Simulation summary

Ga$_4$CuPtSc$_2$ (001) surface (Amm2, #38), terminated by Cu over 2 Ga and, on the other side, terminated by Pt over 2 Ga by r2SCAN meta-GGA => average surface energy 1.31 J m-2, azimuthally averaged mean surface stress (tensile > 0) 1.7 N/m
Rh$_2$LaCaN$_2$ (101) surface (P$\bar{4}$m2, #115), terminated by Ca over RhN$_2$ and, on the other side, terminated by Rh over La by r2SCAN meta-GGA => average surface energy 1.41 J m-2, azimuthally averaged mean surface stress (tensile > 0) 1.4 N/m
ordered Hf$_{0.25}$Zr$_{0.75}$C (210) surface (Pm$\bar{3}$m, #221), terminated by Zr$_2$C$_2$ over HfZrC$_2$ and, on the other side, terminated by HfZrC$_2$ over Zr$_2$C$_2$ by r2SCAN meta-GGA => average surface energy 2.64 J m-2, azimuthally averaged mean surface stress (tensile > 0) 1.1 N/m
AlGaV$_4$N$_2$ (10$\bar{1}$1) surface (P$\bar{6}$m2, #187), terminated by Ga over V and N and, on the other side, terminated by V over N by r2SCAN meta-GGA => average surface energy 1.92 J m-2, azimuthally averaged mean surface stress (tensile > 0) 1.4 N/m